Sc2Sr3O5Cl2 [I4/mmm] / r2SCAN+rVV10 / crystal density 4.25 g/cm^3 / energy above the convex hull of competing phases -2 meV per atom / cohesive energy (E_coh) 6.03 eV atom⁻¹
ZnF2 [P3121] / r2SCAN meta-GGA / crystal density 4.27 g/cm^3 / energy above the convex hull of competing phases 165 meV per atom / cohesive energy (E_coh) 3.50 eV atom⁻¹; vs experimental value: ZnF2 (P42/mnm): cohesive energy 244.8 kcal/mol (298 K, atomization enthalpy); ZnF2 (tetragonal, P42/mnm): density 4.9 g/cm³
Ga8Ir4Li3 [Pm-3m] / r2SCAN meta-GGA / crystal density 10.39 g/cm^3 / energy above the convex hull of competing phases 6 meV per atom / cohesive energy (E_coh) 4.24 eV atom⁻¹ / DOS at the Fermi level 0.42 per eV per atom
KRh2As2 [I4/mmm] / r2SCAN+rVV10 / crystal density 6.26 g/cm^3 / cohesive energy (E_coh) 4.43 eV atom⁻¹ / DOS at the Fermi level 0.29 per eV per atom
LaOsGe [P4/nmm] / r2SCAN meta-GGA / crystal density 9.95 g/cm^3 / energy above the convex hull of competing phases 83 meV per atom / cohesive energy (E_coh) 5.86 eV atom⁻¹ / DOS at the Fermi level 0.80 per eV per atom
Hg2GeO4 [Ccce] / r2SCAN+rVV10 / crystal density 9.47 g/cm^3 / cohesive energy (E_coh) 3.42 eV atom⁻¹
SrLi2O2 [P-3m1] / r2SCAN meta-GGA / crystal density 3.73 g/cm^3 / energy above the convex hull of competing phases 48 meV per atom / cohesive energy (E_coh) 4.46 eV atom⁻¹
Li4TaO4F [C2/m] / r2SCAN+rVV10 / crystal density 5.60 g/cm^3 / energy above the convex hull of competing phases 24 meV per atom / cohesive energy (E_coh) 5.53 eV atom⁻¹
Sr2Rh3Ge [R-3m] / r2SCAN meta-GGA / crystal density 8.11 g/cm^3 / energy above the convex hull of competing phases 9 meV per atom / cohesive energy (E_coh) 4.48 eV atom⁻¹ / DOS at the Fermi level 0.49 per eV per atom
Ca2Th5Si12 [P6/mmm] / r2SCAN+rVV10 / crystal density 6.29 g/cm^3 / energy above the convex hull of competing phases 85 meV per atom / cohesive energy (E_coh) 5.50 eV atom⁻¹ / DOS at the Fermi level 0.45 per eV per atom
Pt5Th4Ba [Cmcm] / r2SCAN+rVV10 / crystal density 13.43 g/cm^3 / energy above the convex hull of competing phases 3 meV per atom / cohesive energy (E_coh) 7.04 eV atom⁻¹ / DOS at the Fermi level 0.69 per eV per atom
InOCl [Pmmn] / r2SCAN meta-GGA / crystal density 4.53 g/cm^3 / energy above the convex hull of competing phases -11 meV per atom / cohesive energy (E_coh) 3.84 eV atom⁻¹; vs experimental value: density 4.64 g/cm³
Pb2UO5 [P2/m] / r2SCAN meta-GGA / crystal density 9.34 g/cm^3 / energy above the convex hull of competing phases 82 meV per atom / cohesive energy (E_coh) 5.41 eV atom⁻¹
Ta2ZrZnO8 [P2] / r2SCAN meta-GGA / crystal density 7.67 g/cm^3 / energy above the convex hull of competing phases 7 meV per atom / cohesive energy (E_coh) 6.84 eV atom⁻¹
Li2GeTeO6 [R3] / r2SCAN meta-GGA / crystal density 4.96 g/cm^3 / energy above the convex hull of competing phases -19 meV per atom / cohesive energy (E_coh) 4.38 eV atom⁻¹
Al20Mg2Sc [Amm2] / r2SCAN meta-GGA / crystal density 2.69 g/cm^3 / energy above the convex hull of competing phases 57 meV per atom / cohesive energy (E_coh) 3.48 eV atom⁻¹ / DOS at the Fermi level 0.33 per eV per atom
monoclinic NbLaO4 / r2SCAN meta-GGA / crystal density 5.85 g/cm^3 / energy above the convex hull of competing phases -84 meV per atom / cohesive energy (E_coh) 7.05 eV atom⁻¹; vs experimental value: density 5.906 g/cm³ (monoclinic, powder, X-ray density, XRD unit cell)
RuAsSe [P21/c] / r2SCAN+rVV10 / crystal density 8.07 g/cm^3 / energy above the convex hull of competing phases 36 meV per atom / cohesive energy (E_coh) 4.65 eV atom⁻¹; vs experimental value: density 8.11 g/cm³ (arsenopyrite type, 298 K, X-ray density)
Ca3Sb4O12F2 [R-3m] / r2SCAN meta-GGA / crystal density 5.05 g/cm^3 / energy above the convex hull of competing phases -5 meV per atom / cohesive energy (E_coh) 4.87 eV atom⁻¹
Mo5GeB2 [I4/mcm] / r2SCAN+rVV10 / crystal density 9.33 g/cm^3 / energy above the convex hull of competing phases 28 meV per atom / cohesive energy (E_coh) 6.16 eV atom⁻¹ / DOS at the Fermi level 0.60 per eV per atom
PaC [P63/mmc] / r2SCAN+rVV10 / crystal density 10.69 g/cm^3 / energy above the convex hull of competing phases 400 meV per atom / cohesive energy (E_coh) 7.47 eV atom⁻¹ / DOS at the Fermi level 1.13 per eV per atom
Zr2ScSi4Te2 [I4/mmm] / r2SCAN meta-GGA / crystal density 5.07 g/cm^3 / cohesive energy (E_coh) 5.01 eV atom⁻¹ / DOS at the Fermi level 0.234 per eV per atom
GaIr3 [I4/mmm] / r2SCAN meta-GGA / crystal density 18.96 g/cm^3 / energy above the convex hull of competing phases 67 meV per atom / cohesive energy (E_coh) 6.21 eV atom⁻¹ / DOS at the Fermi level 0.45 per eV per atom
Zr2TeO6 [C2/c] / r2SCAN+rVV10 / crystal density 5.92 g/cm^3 / cohesive energy (E_coh) 6.21 eV atom⁻¹
CuBi2KTe4 [P2/m] / r2SCAN+rVV10 / crystal density 6.49 g/cm^3 / energy above the convex hull of competing phases 35 meV per atom / cohesive energy (E_coh) 2.95 eV atom⁻¹
Bi2Mg2Ba [P-3m1] / r2SCAN+rVV10 / crystal density 5.93 g/cm^3 / energy above the convex hull of competing phases -98 meV per atom / cohesive energy (E_coh) 2.98 eV atom⁻¹; vs experimental value: density 5.95 g/cm³ (Al2CaSi2 type, X-ray density)
Pt3RhUTh [P-4m2] / r2SCAN meta-GGA / crystal density 15.99 g/cm^3 / energy above the convex hull of competing phases 12 meV per atom / cohesive energy (E_coh) 6.71 eV atom⁻¹ / DOS at the Fermi level 0.59 per eV per atom
IrScSr2Sb2 [P-4m2] / r2SCAN+rVV10 / crystal density 6.84 g/cm^3 / energy above the convex hull of competing phases 260 meV per atom / cohesive energy (E_coh) 4.44 eV atom⁻¹ / DOS at the Fermi level 0.30 per eV per atom
AuSr2O2I [R-3m] / r2SCAN meta-GGA / crystal density 5.91 g/cm^3 / energy above the convex hull of competing phases 7 meV per atom / cohesive energy (E_coh) 4.41 eV atom⁻¹
ZrSb [Cmcm] / r2SCAN meta-GGA / crystal density 7.44 g/cm^3 / cohesive energy (E_coh) 4.93 eV atom⁻¹ / DOS at the Fermi level 0.63 per eV per atom
δ-NbN / r2SCAN+rVV10 / crystal density 8.32 g/cm^3 / energy above the convex hull of competing phases 223 meV per atom / cohesive energy (E_coh) 6.97 eV atom⁻¹ / DOS at the Fermi level 0.42 per eV per atom; vs experimental value: density 8.371 g/cm³ (NaCl type, 298 K, theoretical, from lattice constants), cohesive energy 7.49 eV per atom (NaCl type)
Tl5Se2Br [I4/mcm] / r2SCAN+rVV10 / crystal density 8.71 g/cm^3 / energy above the convex hull of competing phases -13 meV per atom / cohesive energy (E_coh) 2.90 eV atom⁻¹